Simulation summary

According to HSE06, substitutional germanium (Ge_Ga) with additional hydrogen near the a-SiO₂/a-InGaZnO₄ heterointerface (within non-crystalline InGaZnO₄, 2.5 Å from interface no. 1) (remark: one site in one model; not checked against measurements) has a ΔE_pass relative to H₂ molecules, EF at mid-gap of a-InGaZnO₄ (negative = exothermic) of -1.61 eV.
At the HISS level, Al on Ga's site with added H near the interface of amorphous Al2O3 on amorphous InGaZnO4 (0.4 Å into the amorphous InGaZnO4 from interface 1) (remark: one site in one model; not checked against measurements) shows a ΔE_pass relative to H₂ molecules, EF at mid-gap of a-InGaZnO₄ (negative = exothermic) of -2.50 eV.
At the HSE06 level, V_O + 2 H near the a-HfO₂/a-InGaZn₄O₇ interface (within non-crystalline InGaZn₄O₇, 1.8 Å from interface no. 1) (remark: one site in one model; a lower structure may be missing; the passivant doesn't stay bonded at the defect; not checked against measurements) shows a ΔE_pass relative to H₂ molecules, EF at mid-gap of a-InGaZn₄O₇ (negative = exothermic) of -3.53 eV.
According to r2SCAN, V_O + 2 H near the a-Al₂O₃/a-In₃GaZn₂O₈ interface (within non-crystalline In₃GaZn₂O₈, 2.6 Å from interface no. 1) (remark: one site in one model; the defect moves or rebonds away from this site; a lower structure may be missing; the passivant doesn't stay bonded at the defect; an unsure charge correction; not checked against measurements) has a ΔE_pass relative to H₂ molecules, EF at mid-gap of a-In₃GaZn₂O₈ (negative = exothermic) of -1.94 eV.